## Sc₂TaNbO₈ (Cm)
DFT (PBE) results
remark: doubtful: the cell and its end members may not have kept one structure
mixing enthalpy with respect to Cmc21 ScTaO₄ and Cmc21 ScNbO₄: 1.411 meV/atom